Calculated properties

Calculations on an In atom (neighbours O at 2.13, 2.15, 2.17, 2.25 and 2.38 Å; H at 1.92 Å; nearest metal Ga at 3.14 Å; 1.92 Å from the defect) at an O vacancy holding two H (charge +2; as one H on metal and a hydroxyl; the missing O was bonded to 3 In and 1 Zn; nearest metals In at 2.1 Å, In at 2.1 Å, In at 2.6 Å, Zn at 2.7 Å and Ga at 3.2 Å) in amorphous InGaZnO4 (cooled at 3 K/ps) with r2SCAN ΔSCF (remark: not checked against measurements; a learned potential made the glass; without the cell's charged background, about 0.2 eV higher per unit of positive charge) yield an In 3d binding energy relative to the average for indium in the defect-free film of 0.13 eV.